DFT results

- stannite copper cadmium tin sulfide, point defect $\mathrm{Ca_{Cu}}$, doped with 12.5% calcium: HSE06 (remark: doubtful) calculated widest gap near the Fermi level 0.950 eV [measured: undoped Cu2CdSnS4 (tetragonal, I-42m): band gap = 1.38 eV]
- tetragonal SnTe$_3$ (P4/nmm, no. 129), (110) slab, 9.3 Å thick: PBEsol mean distance to the nearest neighbour 2.985 Å, distance between the film's outermost nuclei 6.189 Å, shortest distance between two atoms 2.947 Å
- monoclinic Ti$_3$Ca$_2$O$_8$ (C2/m, no. 12), (110) slab, 5.2 Å thick: PBEsol calculated band gap 2.91 eV
- rhombohedral Ag$_2$Au$_2$Mg$_3$ (R$\bar{3}$m, no. 166), (10$\bar{1}$1) slab, 11.7 Å thick: TASK work function 3.23 eV